Simulation summary

| crystal | symmetry | theory | remark | V/N [A^3/atom] |
|---|---|---|---|---|
| Cr3 Rh7 | No. 12 | DFT-PBEsol | not the ground state | 13 |